Computed values

formula  system  theory  result
free pair of neutral arsenic and platinum atoms  lowest-energy electronic state found  scalar-relativistic r2SCAN  energy of the next electron configuration found above the lowest (0.4 Å apart) 0.63 eV; energy of the next electron configuration found above the lowest (1 Å apart) 0.75 eV; energy of the next electron configuration found above the lowest (1.1 Å apart) 0.57 eV; energy of the next electron configuration found above the lowest (1.2 Å apart) 0.42 eV; energy of the next electron configuration found above the lowest (1.3 Å apart) 0.99 eV
free pair of neutral sulfur and hafnium atoms  lowest-energy electronic state found  scalar-relativistic r2SCAN  energy of the next electron configuration found above the lowest (0.25 Å apart) 0.05 eV; energy of the next electron configuration found above the lowest (0.9 Å apart) 0.40 eV; energy of the next electron configuration found above the lowest (1 Å apart) 0.05 eV; energy of the next electron configuration found above the lowest (1.1 Å apart) 0.65 eV; energy of the next electron configuration found above the lowest (1.2 Å apart) 0.12 eV; energy of the next electron configuration found above the lowest (1.3 Å apart) 0.04 eV